ZnO (hexagonal, P63mc) with 2.78% Sb occupancy on the Zn site (1.2×10²¹ cm⁻³), periodically repeated neutral impurity with 3m point symmetry, at the pure host's r2SCAN lattice constants, SOC not included by TASK on r2SCAN geometries (remark: not checked against measurements; another form is close in energy, and other methods may prefer it; one dopant per cell can't show mixed charge states) -> number of free electrons per dopant atom 1
SnO2 (tetragonal, P42/mnm) with 6.25% P occupancy of the Sn site (1.7×10²¹ cm⁻³), periodic neutral impurities, r2SCAN lattice of the undoped host, spin-orbit coupling neglected by LAK on r2SCAN geometries (remark: not checked against measurements) -> number of free electrons per dopant atom 1
InAs (space group F-43m) doped with 2.8×10²⁰ cm⁻³ Si occupying 1.56% of the In sublattice, ordered neutral dopants, r2SCAN+rVV10 lattice parameters of the pristine host, spin-orbit coupling neglected by LAK on r2SCAN geometries (remark: not checked against measurements) -> number of free electrons per dopant atom 1
heavily doped InGaZnO4 (R3m) in which 3.1×10²¹ germanium atoms per cm³ replace 25% of the zinc atoms, crystal with separate Ga and Zn layers, neutral dopants in a periodic supercell, undoped r2SCAN lattice parameters, without SOC by TASK on r2SCAN geometries (remark: not checked against measurements) -> number of free electrons per dopant atom 2
heavily doped InGaZnO4 (R3m) in which 1.4×10²¹ hafnium atoms per cm³ replace 11.1% of the indium atoms, periodically doped crystal, Ga and Zn segregated by layer, neutral dopants in a C_s configuration, cell held at the pristine r2SCAN size and shape, no spin-orbit interaction by LAK on r2SCAN geometries (remark: not checked against measurements; another form is close in energy, and other methods may prefer it) -> number of free electrons per dopant atom 1
GaAs (space group F-43m) doped with 6.9×10²⁰ cm⁻³ Si occupying 3.12% of the Ga sublattice, periodic neutral impurities, r2SCAN lattice of the undoped host, spin-orbit coupling neglected by LAK on r2SCAN geometries (remark: not checked against measurements) -> number of free electrons per dopant atom 1
R3m phase of InGaZnO4 with silicon impurities occupying 6.25% of the indium lattice sites (7.7×10²⁰ per cm³), crystal with separate Ga and Zn layers, neutral dopants in a periodic supercell, undoped r2SCAN lattice parameters, without SOC by TASK on r2SCAN geometries (remark: not checked against measurements) -> number of free electrons per dopant atom 1
SiGe (F-43m) with P on 3.12% of the Ge sites (7.3×10²⁰ cm⁻³), ordered alloy, periodic array of neutral dopants, at the undoped r2SCAN lattice, no spin-orbit coupling by HSE06 on r2SCAN geometries (remark: not checked against measurements) -> number of free electrons per dopant atom 1, calculated undoped host band gap 1.091 eV
ZnO (hexagonal, P63mc) with 2.78% F occupancy on the O site (1.2×10²¹ cm⁻³), periodic neutral impurities, r2SCAN lattice of the undoped host, spin-orbit coupling neglected by LAK on r2SCAN geometries (remark: not checked against measurements) -> number of free electrons per dopant atom 1
Ge (Fd-3m) with Sb on 0.781% of the Ge sites (3.4×10²⁰ cm⁻³), periodic array of neutral dopants, at the undoped r2SCAN lattice, no spin-orbit coupling, conduction band edge taken at L by HSE06 on r2SCAN geometries (remark: not checked against measurements) -> number of free electrons per dopant atom 1
monoclinic β-Ga2O3 (C2/m) with 5.56% of the O atoms replaced by Cl (3.2×10²¹ cm⁻³), periodic array of neutral dopants, site beside 3 Ga (1 of them tetrahedral), at the undoped r2SCAN lattice, no spin-orbit coupling by r2SCAN (remark: not checked against measurements) -> number of free electrons per dopant atom 1
In2O3:Si (Ia-3, [Si] = 9.5×10²⁰ cm⁻³, 3.12% of In sites), periodically repeated neutral dopants, site with 6 O neighbors and point symmetry -3, r2SCAN lattice constants of the pristine host, no SOC by HSE06 on r2SCAN geometries (remark: not checked against measurements; another form is close in energy, and other methods may prefer it) -> number of free electrons per dopant atom 1